compound & case & theory & remark & initial-state O 1s core-level shift (CLS) from the mean O binding energy in the defect-free film [eV] & initial-state oxygen 1s core-electron binding energy minus that of the same atom without the defect [eV] \\
\hline
glassy InGaZnO₄ & O atom (bonded to 2 In, 1 Ga and 1 Zn; 2.60 Å from the defect) at an O vacancy holding two H (charge 0; as two H on metals; the missing O was bonded to 3 In and 1 Zn; nearest metals Zn at 1.9 Å, In at 2.2 Å, In at 2.2 Å, In at 2.3 Å and Zn at 3.0 Å) & r²SCAN & not checked against measurements; a learned potential made the glass; with the core hole its sign may differ & 0.08 & 0.15 \\